According to PBEsol ΔSCF on r2SCAN+rVV10 geometries, an O atom (bonded to C, and to Hf of the surface) of intact adsorbed acetic acid on hydroxylated m-HfO2(001) at a bridging OH coverage of 7.6 nm⁻² (surface concentration Γ = 0.95 nm⁻²) (remark: not checked against measurements; at best metastable, as a reacted form is lower) has a ΔBE(O 1s) vs. O bonded to C in AcOH(g) of -0.40 eV.